Simulation summary

1. ordered Ti₀.₅Zr₀.₅Te₂ in P2/m, uniaxial [010] strain of -2.4%: rev-vdW-DF2 maximum distance from Ti to its first-shell neighbors 2.813 Å, avg. transverse strain εT 0.557 %
2. YMnGa in P4/nmm: DFT-PBE theoretical band-gap energy 0.00 eV
3. BaSrHf2O6 in P4/mmm, -1% uniaxial strain along [001]: DFT-r2SCAN (remark: doubtful) reciprocal of the direction-averaged inverse hole effective mass 1.252 m_0
4. zircon gadolinium vanadate, +2% equibiaxial strain in (110): PET-OMat-S (machine-learned potential) energy difference ΔE with respect to the unstrained lattice 5.640 meV/atom, half-trace of the in-plane stress tensor (compression negative) 3.110 GPa
5. ordered Hf₀.₅Zr₀.₅S₂, two-dimensional (2D) nanosheet, uniaxially strained by +3.6% along a shortest lattice vector, transverse dimensions unchanged: DFT-PBE mean nearest-neighbour distance 2.562 Å, out-of-plane distance between the outermost atoms 2.833 Å, minimum distance from S to its nearest neighbors 2.554 Å, maximum distance from S to its first-shell neighbors 2.597 Å
6. CaPbO3 in I4/mcm: DFT-r2SCAN enthalpy of formation -1.86 eV/atom
7. ordered Hf₀.₇₅Zr₀.₂₅N in C2/m, uniaxial [001] strain of +1%: DFT-PBEsol average volume per atom 11.5 Å³/atom
8. Li₆NBr₃ in I4/m, input geometry with Cm symmetry: HSE06@PBE theoretical direct gap Eg,dir 3.502 eV
9. ordered EuS₀.₅Te₀.₅ in P4/mmm, uniaxial [001] strain of +1%: DFT-PBE total magnetic moment per atom 3.49 μ_B/atom
10. Rb₂HfClI₅ in I4mm, under 2 GPa: DFT-PBE lattice parameter a 8.001 Å, unit-cell edge length c 10.68 Å, density ρ 4.951 g/cm3, mean nearest-neighbour distance 2.973 Å, average first-shell bond length around the Hf site 2.405 Å
11. Hg₃SeTe₂ in P3m1: SCAN (remark: doubtful: it includes the strain energy of another functional's geometry) enthalpy of formation -0.15 eV/atom
12. corundum-type Ti2O3 in R-3c, -0.5% uniaxial strain along [11-20]: DFT (LDA) theoretical band-gap energy 0.00 eV; vs experiment: unstrained Ti2O3 (R-3c): band gap 0.1 eV
13. In₃PAsSb in Imm2: MACE-MPA-0 (machine-learned potential) bulk modulus B 51 GPa
14. Pb2ZrTiO6 in Cm: DFT-PBE bulk modulus B 101 GPa; vs experiment: PbZr0.5Ti0.5O3 (alloy): bulk modulus 76 GPa (ceramic, sample possibly porous)
15. ordered Ga₀.₈₇₅Al₀.₁₂₅P in P4̄m2, cell parameters taken from Ga₇AlAs₈: rSCAN theoretical direct gap Eg,dir 1.472 eV
16. TiNbSi₂ in Pmmm, uniaxial [010] strain of -1.5%: DFT-PBEsol N(E) within ~0.2 eV of EF 0.580 states/eV per atom, average vF 4.624 10⁵ m/s